Computed values

## trigonal Lu2 S5 Sn2 in P-3m1, neutral V(S), S-rich
HSE06+D3 results
defect formation energy: 2.2 eV

## HgCdOSe in Pca21, neutral Cd vacancy, Cd-rich
r2SCAN results
defect formation energy: 2.8 eV

## Na3B3Te2O12 in Ia-3d, neutral O vacancy, O-rich
r2SCAN results
defect formation energy: 1.9 eV

## Ag2Ta4O11 in R-3c, neutral O vacancy, O-rich
HSE06 results
defect formation energy: 4.5 eV

## Ba2Ta15O32 in R-3, neutral O vacancy, O-rich
r2SCAN results
defect formation energy: 6.0 eV

## orthorhombic Au2 Gd4 O9 in Pbcn, neutral V(O), O-rich
r2SCAN results
defect formation energy: 1.9 eV

## orthorhombic Ni7 O27 Sr14 in Immm, neutral V(O), O-rich
r²SCAN+U results
defect formation energy: 0.3 eV

## tetragonal As4 In12 Mg5 P20 Si5 Tl2 in I-42m, neutral V(Mg), Mg-rich
r2SCAN results
defect formation energy: 4.2 eV

## tetragonal Br8 O7 Pr8 in P-4m2, neutral V(Pr), Pr-rich
r²SCAN+rVV10 results
defect formation energy: 4.2 eV

## cubic N3 O1 Ti3 in I-43m, neutral V(N), N-rich
r2SCAN results
defect formation energy: 3.0 eV

## trigonal C6 Cr3 Sb1 Sn1 Te2 in P3m1, neutral V(C), C-rich
r2SCAN results
defect formation energy: 7.8 eV

## rhombohedral B2 Ni1 O6 Zr1 in R-3, neutral V(O), O-rich
r²SCAN+U results
defect formation energy: 6.8 eV